Computed values

Task: estimate the HSE06 result for cubic Na₃PSe₄ (space group I-43m).
Answer: computed minimum direct band gap 2.01 eV